Zn-site Ti in zinc indium gallium oxide ZnInGaO4 [R3m] (ordered model, charge +2, no free-carrier scattering, 1e20 defects/cm³) was studied in HSE06 (partly with r2SCAN force constants) + T-matrix and Boltzmann transport (remark: the same calculation in r2SCAN missed its lab check on dopants that give free carriers; the defect's scattering is probably a little low; the real, disordered material conducts heat much less well), where its ⟨τph-def⁻¹⟩ at 0.5 THz (IFC perturbation only) equals 0.013 ns⁻¹ and its ⟨τph-def⁻¹⟩ at 1 THz (IFC perturbation only) equals 0.30 ns⁻¹.

Within r2SCAN + T-matrix and Boltzmann transport, Ga-site Cr in beta-Ga2O3 (octahedral Ga site, charge +1, 2 unpaired electrons, no free-carrier scattering, 1e20 defects/cm³) (remark: this method missed its lab check on dopants that give free carriers; the defect's scattering is probably a little low; leaves out scattering by the defect's spin or reorientation; the change in the bonds probably reaches beyond the atoms calculated) is found to have a ⟨τph-def⁻¹⟩ at 1.5 THz (IFC perturbation only) of 2.3 ns⁻¹, a ⟨τph-def⁻¹⟩ at 2 THz (IFC perturbation only) of 10 ns⁻¹, a ⟨τph-def⁻¹⟩ at 3 THz (IFC perturbation only) of 49 ns⁻¹, a ⟨τph-def⁻¹⟩ at 4 THz (IFC perturbation only) of 36 ns⁻¹ and a ⟨τph-def⁻¹⟩ at 6 THz (IFC perturbation only) of 39 ns⁻¹.